AgAuSn2 (space group R3m) by r2SCAN meta-GGA → density of states at the Fermi energy including spin-orbit interaction 0.37 per eV per atom
Cs2CaSnCl6 (space group Fm-3m) by r²SCAN+rVV10 → nearest-neighbour bond length d(Ca–Cl) 2.68 angstrom, nearest-neighbour bond length d(Sn–Cl) 2.78 angstrom, nearest-neighbour bond length d(Cs–Cl) 3.86 angstrom
Cu₂Lu₂O₂SSe (space group P4mm) by r2SCAN meta-GGA → average electron effective mass 0.30 m_0
CeCsS₃Zn (space group Cmcm) by HSE06 hybrid DFT → computed minimum direct energy gap 3.28 eV